Calculated properties

the NV⁻ center in 3C-SiC with 2.7% ¹³C and 2% ²⁹Si under (+2, +2, +2)% strain was studied in PBE (216 sites) and PyCCE, where its number of nuclear quantum memories per colour centre equals 0.591, its spin dephasing time T_2* equals 0.899 µs and its Hahn-echo decay time equals 1.45 ms. Within r2SCAN hyperfine tensors, OV⁰ in 3C-SiC at (−1, −1, 0)% strain, 1.13% ¹³C and 0.5% ²⁹Si is found to have a number of nuclear quantum memories per colour centre of 0.215. the NV⁻ center in diamond with one Si atom at a side site under (−1, −1, 0)% strain and with isotopic abundances of 0.56% ¹³C and 10% ²⁹Si was studied in r2SCAN hyperfine tensors, where its number of nuclear quantum memories per colour centre equals 0.299.